{"compound": "MgIn4Bi", "space_group": "Cmcm", "method": "DFT-r2SCAN", "nearest-neighbour In–In distance [Å]": 2.98, "closest Mg–In contact distance [Å]": 3.16, "closest Mg–Bi contact distance [Å]": 3.27}
{"compound": "ZrTa(PO4)3", "space_group": "R3c", "method": "DFT-r2SCAN", "closest P–O contact distance [Å]": 1.51, "closest Ta–O contact distance [Å]": 1.95, "closest Zr–O contact distance [Å]": 2.05}
{"compound": "CuAgIn", "space_group": "Ima2", "method": "DFT-r2SCAN", "nearest-neighbour Cu–Cu distance [Å]": 2.60, "closest Cu–In contact distance [Å]": 2.70, "closest Cu–Ag contact distance [Å]": 2.72}
{"compound": "Cs3Ga2F9", "space_group": "P6_3/mmc", "method": "DFT-r2SCAN", "closest Ga–F contact distance [Å]": 1.83, "closest Cs–F contact distance [Å]": 3.04}
{"compound": "Na3UV2S6", "space_group": "C2/m", "method": "DFT-r2SCAN", "closest V–S contact distance [Å]": 2.53, "closest U–S contact distance [Å]": 2.67, "closest Na–S contact distance [Å]": 2.77}
{"compound": "HgOs2F11", "space_group": "C2/m", "method": "DFT-r2SCAN", "closest Os–F contact distance [Å]": 1.83, "closest Hg–F contact distance [Å]": 2.67}
{"compound": "LiBa2Si3", "space_group": "Fddd", "method": "DFT-r2SCAN", "nearest-neighbour Si–Si distance [Å]": 2.39, "closest Li–Si contact distance [Å]": 2.66, "closest Ba–Si contact distance [Å]": 3.36}
{"compound": "CaCoF4", "space_group": "I4/mcm", "method": "r²SCAN+U", "closest Co–F contact distance [Å]": 2.00, "closest Ca–F contact distance [Å]": 2.33}
{"compound": "Sr4Pt2Al3", "space_group": "C2/m", "method": "DFT-r2SCAN", "closest Pt–Al contact distance [Å]": 2.53, "closest Sr–Pt contact distance [Å]": 3.14}
{"compound": "SrCo2GaN", "space_group": "Cmcm", "method": "DFT-r2SCAN", "closest Co–N contact distance [Å]": 1.77, "closest Co–Ga contact distance [Å]": 2.49, "closest Sr–N contact distance [Å]": 2.69}
{"compound": "Ta2NiB2", "space_group": "P4/mbm", "method": "DFT-r2SCAN", "nearest-neighbour B–B distance [Å]": 1.79, "closest Ni–B contact distance [Å]": 2.35, "closest Ta–B contact distance [Å]": 2.39}
{"compound": "BiN2F3", "space_group": "P2_1/m", "method": "r²SCAN+rVV10", "nearest-neighbour N–N distance [Å]": 1.09, "closest Bi–F contact distance [Å]": 2.13}
{"compound": "Sr3Rh3Ga8", "space_group": "Immm", "method": "DFT-r2SCAN", "closest Rh–Ga contact distance [Å]": 2.52, "closest Sr–Ga contact distance [Å]": 3.14}
{"compound": "Co3AuSb12", "space_group": "R-3", "method": "r²SCAN+rVV10", "closest Co–Sb contact distance [Å]": 2.50, "closest Au–Sb contact distance [Å]": 2.73}
{"compound": "Y2Rh4IrB4", "space_group": "Fmmm", "method": "DFT-r2SCAN", "closest Rh–B contact distance [Å]": 2.10, "closest Ir–B contact distance [Å]": 2.13, "closest Y–B contact distance [Å]": 2.96}
{"compound": "Sc6Zn2CO", "space_group": "Fm-3m", "method": "DFT-r2SCAN", "closest Sc–C contact distance [Å]": 2.20, "closest Sc–O contact distance [Å]": 2.22, "closest Sc–Zn contact distance [Å]": 3.12}